Calculated properties

| formula | symmetry | method | remark | energy of mixing from LiGaTe2 and NaGaTe2 in the I-42d structure [meV/atom] |
|---|---|---|---|---|
| ordered Na0.5Li0.5GaTe2 | I-4 | LDA | doubtful: the cell and its end members may not have kept one structure | 16.19 |